First-principles data

When neutral Co on the Y site in cubic Co₄MnY (F4̄3m, No. 216) (24-atom cell) is calculated with HSE06, the density of states within about 0.4 eV of the Fermi energy is 0.328 states/eV per atom, the spin polarization around the Fermi energy is -35.01 % and the maximum spin magnetic moment on a single atom is 4.079 μ_B.

Experimentally, SnFe3 (P63/mmc) has an ordered moment of 2.27 μB (D0_19, for Fe, 77 K). We ran r2SCAN on hexagonal SnFe₃ (P6₃/mmc, No. 194) and found that its density of states within about 0.4 eV of the Fermi energy is 0.520 states/eV per atom, its spin polarization around the Fermi energy is -27.40 % and its maximum spin magnetic moment on a single atom is 2.641 μ_B.

When Ca at the La position in rhombohedral Ni₃RuLa₂ (R3̄m, No. 166) (1 in 8) is calculated with HSE06, the density of states within about 0.4 eV of the Fermi energy is 0.527 states/eV per atom.

We ran r2SCAN+D3(BJ)-ATM on rhombohedral Y₈Si₃Te₃Se (R3̄m, No. 166) and found that its density of states within about 0.4 eV of the Fermi energy is 0.355 states/eV per atom.

When a neutral vacancy on the N sublattice (next to 5 Nb and 1 Ti) in monoclinic Nb₃Ti₃C₂N₄ (Pm, No. 6) (24-atom cell) is calculated with BLYP, the density of states within about 0.4 eV of the Fermi energy is 0.399 states/eV per atom.

We ran HSE06 on Si at the Ga position (5-fold site) in triclinic Ga₄Au₇Y₃ (P1̄, No. 2) (1 in 8) and found that its density of states within about 0.4 eV of the Fermi energy is 0.381 states/eV per atom.

We ran PBEsol on monoclinic Cu₅Ag₄ (C2/m, No. 12) and found that its density of states within about 0.4 eV of the Fermi energy is 0.288 states/eV per atom.

When a neutral Ge vacancy in GaGe2Sb (I-42d) (32-atom cell) is calculated with WC, the density of states within about 0.4 eV of the Fermi energy is 0.088 states/eV per atom.

When orthorhombic GaZnMg₆ (Amm2, No. 38) is calculated with r2SCAN, the density of states within about 0.4 eV of the Fermi energy is 0.323 states/eV per atom.

When Sc2Ru6B (Fm-3m) is calculated with HSE12s, the density of states within about 0.4 eV of the Fermi energy is 0.784 states/eV per atom.

We ran HSE06 on a neutral vacancy on the La sublattice in hexagonal Zn₂Ni₃La (P6/mmm, No. 191) (36-atom cell) and found that its density of states within about 0.4 eV of the Fermi energy is 0.335 states/eV per atom.

We ran HSE06 on Sb at the Ge position in rhombohedral YLaGeSe (R3m, No. 160) (1 in 7) (remark: doubtful: the average over energy may be far from the value at the Fermi level itself, and can even change the other way) and found that its density of states within about 0.4 eV of the Fermi energy is 0.136 states/eV per atom.

When Re at the Mn position (8-fold site) in tetragonal Al₄Mn₃ (I4/mmm, No. 139) (1 in 15) is calculated with r2SCAN+rVV10, the density of states within about 0.4 eV of the Fermi energy is 0.482 states/eV per atom, the spin polarization around the Fermi energy is -23.34 %, the net spin magnetization integrated over the cell is 42.74 μ_B and the maximum spin magnetic moment on a single atom is 3.492 μ_B.

We ran LDA on Y4IrIn (F-43m) and found that its density of states within about 0.4 eV of the Fermi energy is 0.881 states/eV per atom.

When Mg at the Ga position in cubic GaCoMn₂ (F4̄3m, No. 216) (1 in 8) is calculated with r2SCAN (remark: doubtful: the run may have ended in a false, metastable or unconverged electronic or spin state), the density of states within about 0.4 eV of the Fermi energy is 0.534 states/eV per atom, the spin polarization around the Fermi energy is -11.48 %, the net spin magnetization integrated over the cell is 63.09 μ_B and the maximum spin magnetic moment on a single atom is 3.665 μ_B.

We ran PBEsol on a neutral vacancy on the O sublattice in tetragonal Cu₂LaO₄ (I4₁/a, No. 88) (28-atom cell) and found that its density of states within about 0.4 eV of the Fermi energy is 0.398 states/eV per atom, its spin polarization around the Fermi energy is 13.86 %, its net spin magnetization integrated over the cell is 1.777 μ_B and its maximum spin magnetic moment on a single atom is 0.291 μ_B.

We ran HSE12s on CrPt2Pd (P4/mmm) and found that its density of states within about 0.4 eV of the Fermi energy is 0.617 states/eV per atom, its spin polarization around the Fermi energy is 50.42 % and its maximum spin magnetic moment on a single atom is 3.685 μ_B.

We ran vdW-DF2 on Sc2FePt (Fm-3m) and found that its density of states within about 0.4 eV of the Fermi energy is 0.599 states/eV per atom.

When a neutral vacancy on the Si sublattice (site 1 of 3) in tetragonal AlPd₃La₂Si₄ (P4̄m2, No. 115) (40-atom cell) is calculated with HISS, the density of states within about 0.4 eV of the Fermi energy is 0.287 states/eV per atom.

We ran HSE06 on orthorhombic NiW₂B₂ (Immm, No. 71) and found that its density of states within about 0.4 eV of the Fermi energy is 0.224 states/eV per atom.

When a neutral Ti-on-Al antisite in CuAlTiS4 (Imma) (28-atom cell) is calculated with r2SCAN, the density of states within about 0.4 eV of the Fermi energy is 0.315 states/eV per atom.

We ran HISS on a neutral vacancy on the Te sublattice (site 1 of 2) in rhombohedral Sc₈Si₃Te₄Se (R3̄m, No. 166) (32-atom cell) and found that its density of states within about 0.4 eV of the Fermi energy is 0.297 states/eV per atom.

We ran LDA on Li substituting for Mg in MgFeBi2O6 (R3) (1 in 4) and found that its density of states within about 0.4 eV of the Fermi energy is 0.312 states/eV per atom, its spin polarization around the Fermi energy is -94.34 %, its net spin magnetization integrated over the cell is 9 μ_B and its maximum spin magnetic moment on a single atom is 1.860 μ_B.

When a neutral vacancy on the Ti sublattice (site 1 of 2) in rhombohedral TaTiC (R3m, No. 160) (24-atom cell) is calculated with r2SCAN, the density of states within about 0.4 eV of the Fermi energy is 0.504 states/eV per atom.